First-principles data

1. cubic NbPtAl (F-43m), temperature: 300: scattering in proportion to the density of states in r²SCAN with spin-orbit coupling undoped Seebeck coefficient at room temperature (scattering rate proportional to the DOS) -35 μV/K